formula & case & method & remark & base-10 logarithm of the uptake rate on W(110) relative to Si$_3$N$_4$ at 250 °C \\
\hline
bare W(110) versus amorphous Si3N4 with 4.3 NH2 and 4.3 NH per nm² & initial uptake of MoCl5 after the inhibitor trichloro(propyl)silane (100 Pa; a layer with a one-molecule gap in each cell wherever it stays), precursor at 10 Pa & transition-state theory on optB88-vdW//r²SCAN+rVV10 (no better than guessing on published processes) & r2SCAN+rVV10 missed its lab check on sticking probabilities; first steps on ideal surfaces, not a film's selectivity; one patch of a glass that a learned potential made; the slab has a lower form; this approach missed its lab check on selectivity; uptake on Si3N4 is rough; uptake on W(110) is rough & 10.2 \\